## YScAl2P4 (R-3m, rhombohedral)
PET-OMAD-S (machine-learned potential) results
energy of formation: -0.9 eV per atom

## TiC (P3m1, trigonal)
DFT-PBEsol results
remark: doubtful: it includes the strain energy of another functional's geometry
energy of formation: 0.1 eV per atom
measured: TiC (Fm-3m): formation enthalpy -184.5 kJ/mol (298 K)

## InTaSe4 (P-6m2, hexagonal)
r2SCAN+rVV10 results
remark: doubtful: it includes the strain energy of another functional's geometry
energy of formation: -0.5 eV per atom

## CdAl (Pm-3m, cubic)
PET-MAD-S 1.6 (machine-learned potential) results
energy of formation: 0.3 eV per atom

## RuNiSi4 (R-3m, rhombohedral)
WC results
energy of formation: -0.4 eV per atom

## YFe3Ni4O12 (Im-3)
PBE+U results
energy of formation: -1.5 eV per atom

## PbBi2TiO6 (Pmm2, orthorhombic)
TPSS results
remark: doubtful: it includes the strain energy of another functional's geometry
energy of formation: -1.7 eV per atom

## TiSi2O6 (C2, monoclinic)
SCAN results
remark: doubtful: it includes the strain energy of another functional's geometry
energy of formation: -3.1 eV per atom

## ordered Cu2Sb0.5As0.5 (P4mm, tetragonal)
PBE+D3(BJ) results
remark: doubtful: it includes the strain energy of another functional's geometry
energy of formation: 0.0 eV per atom

## Li2MgNb2O7 (I4/mmm, tetragonal)
SevenNet-l3i5 (machine-learned potential) results
energy of formation: -2.3 eV per atom

## Pt3Pd2Ge2Si3 (Cmmm, orthorhombic)
DFT-PBE results
remark: doubtful: it includes the strain energy of another functional's geometry
energy of formation: -0.2 eV per atom

## ScTiO3 (R-3c, rhombohedral)
DFT (LDA) results
energy of formation: -3.4 eV per atom

## ordered Cd0.5Hg0.5S (P3m1, trigonal)
DFT-PBE results
remark: doubtful: it includes the strain energy of another functional's geometry
energy of formation: -0.4 eV per atom

## InBAsSb (Pmm2, orthorhombic)
DFT-PBEsol results
energy of formation: 0.3 eV per atom

## BiSbTe3 (R3m, rhombohedral)
PBE+D3(BJ) results
energy of formation: -0.2 eV per atom

## ZrSnS4, nanosheet
MS2 results
remark: doubtful: it includes the strain energy of another functional's geometry
energy of formation: -1.1 eV per atom

## ordered AlP0.25As0.75 (Cm, monoclinic)
DFT (LDA) results
remark: doubtful: it includes the strain energy of another functional's geometry
energy of formation: -0.5 eV per atom

## SiC (Imm2, orthorhombic)
r2SCAN+rVV10 results
remark: doubtful: it includes the strain energy of another functional's geometry
energy of formation: 0.5 eV per atom
measured: SiC (phase not stated): formation enthalpy -66.2 kJ/mol (298 K)

## Sr2ZrTaO6 (P4/mmm, tetragonal)
DFT-r2SCAN results
energy of formation: -3.4 eV per atom

## ordered ZrAs1.25P0.75 (Pm, monoclinic)
PET-OMat-S (machine-learned potential) results
energy of formation: -0.9 eV per atom

## ordered Ta0.5Nb0.5W (Pmmm, orthorhombic)
DFT-PBEsol results
energy of formation: -0.1 eV per atom

## MgCd6O7 (C2/m, monoclinic)
MACE-MPA-0 (machine-learned potential) results
energy of formation: -1.4 eV per atom

## IrCo3 (R-3m, rhombohedral)
PET-OMat-S (machine-learned potential) results
energy of formation: 0.1 eV per atom

## Mo4MnFeB4 (P4/m, tetragonal)
SevenNet-0 (machine-learned potential) results
energy of formation: -0.5 eV per atom

## RuNiSi2 (P2_1, monoclinic)
vdW-DF-cx results
energy of formation: -0.6 eV per atom

## Si7C3 (R3m, rhombohedral)
PET-OMAD-S (machine-learned potential) results
energy of formation: 0.2 eV per atom

## AgH4GaO4 (P2/m)
MACE-MPA-0 (machine-learned potential) results
remark: doubtful: it includes the strain energy of another functional's geometry
energy of formation: -1.1 eV per atom

## TlSe-type TlInTe2
DFT-PBEsol results
energy of formation: -0.3 eV per atom

## InAl2Bi3 (P3m1)
DFT-PBE results
remark: doubtful: it includes the strain energy of another functional's geometry
energy of formation: 0.2 eV per atom

## BaSrHfZrO6 (Pmmm)
DFT-PBE results
energy of formation: -3.3 eV per atom

## Cs2PbGeBr6 (Fm-3m)
DFT-PBEsol results
energy of formation: -1.3 eV per atom

## Ni4BiB3O10 (Cm, monoclinic)
PBE+U results
energy of formation: -1.9 eV per atom